Calculated properties

compound & space group & theory & remark & formation energy from the elements [eV atom⁻¹] & observed \\
\hline
rhombohedral Na$_{2}$O$_{6}$OsV & R$\bar{3}$, no. 148 & PBEsol & - & -1.83 & - \\
monoclinic Si$_{5}$TaW$_{3}$ & Cm, no. 8 & PBEsol & - & -0.33 & - \\
monoclinic AgCoCu$_{2}$ & P2/m, no. 10 & PBE & - & 0.27 & - \\
cubic Eu$_{3}$GaO & Pm$\bar{3}$m, no. 221 & r2SCAN+rVV10 & doubtful: it includes the strain energy of another functional's geometry & -1.55 & - \\
fluorite zirconium(IV) oxide & - & LDA & doubtful: it includes the strain energy of another functional's geometry & -3.80 & ZrO2 (phase not stated): formation enthalpy -258.2 kcal/mol (298 K) \\
monoclinic Al$_{2}$As$_{3}$In$_{4}$P$_{3}$ & Cm, no. 8 & PET-OMat-S (machine-learned potential) & - & -0.32 & - \\
hexagonal MoSe$_{4}$W & P$\bar{6}$m2, no. 187 & r2SCAN & doubtful: it includes the strain energy of another functional's geometry & -0.67 & - \\
trigonal C$_{2}$Ge$_{2}$Pb$_{3}$Sn & P3m1, no. 156 & PET-OMat-S (machine-learned potential) & - & 0.91 & - \\